Calculated properties

one Mo atom on free-standing monolayer 1H-WSe2 with two Se vacancies, one in each face and as close as they can be, at the transition state for passing through; r²SCAN+rVV10; sheet distortion energy (E_dist): 4.20 eV
Pb single atom on pristine GaS monolayer, free-standing, transition state for permeation through the layer; r²SCAN+rVV10; sheet distortion energy (E_dist): 4.49 eV
single S atom on a pristine freestanding 1H-WS2 monolayer, at the penetration transition state; r²SCAN+rVV10 (remark: bonds of the sheet break open; the guest pulls one of the sheet's atoms from its place; changing places with one of the sheet's atoms may be far easier; changing places with one of the sheet's atoms is probably far easier); E_def(sheet): 8.45 eV; net spin magnetic moment μs: 0.00 Bohr magnetons
one Ni atom on free-standing monolayer 1H-MoS2 with one S vacancy in the top face, under 4% biaxial tensile strain, transition state for permeation through the layer; r²SCAN+rVV10; sheet distortion energy (E_dist): 1.95 eV
Ni single atom + 21.8° 5/7 tilt GB (B-B bonds) in free-standing h-BN monolayer, transition state for permeation through the layer; r²SCAN+rVV10; sheet distortion energy (E_dist): 3.97 eV
one copper atom on free-standing graphene with a six-atom hole (one ring) whose 6 rim atoms each carry one fluorine atom, transition state for permeation through the layer; r²SCAN+rVV10; sheet distortion energy (E_dist): 2.38 eV
single Hf atom on freestanding pristine monolayer 1H-WS2, transition state for permeation through the layer; r²SCAN+rVV10; sheet distortion energy (E_dist): 9.83 eV
isolated Pd atom on free-standing monolayer h-BN with a four-atom hole (one N and its 3 neighbours) passivated by one H on each of its 6 rim atoms, transition state for permeation through the layer; r²SCAN+rVV10; sheet distortion energy (E_dist): 0.21 eV
single Zn atom on freestanding pristine monolayer 1H-NbS2, transition state for permeation through the layer; rev-vdW-DF2; sheet distortion energy (E_dist): 4.25 eV
single K atom on S-deficient freestanding monolayer 1H-MoS2, two neighbouring S atoms removed from the top surface, transition state for permeation through the layer; r²SCAN+rVV10; sheet distortion energy (E_dist): 7.03 eV
one Bi atom on suspended single-layer 1H-MoS2 with a vacancy cluster of one Mo plus three nearest-neighbour S atoms, cut from the top face, transition state for permeation through the layer; r²SCAN+rVV10; sheet distortion energy (E_dist): 2.53 eV
one Al atom on free-standing pristine monolayer 1H-MoS2, at 4% biaxial tension, at the transition state for passing through; r²SCAN+rVV10; sheet distortion energy (E_dist): 5.20 eV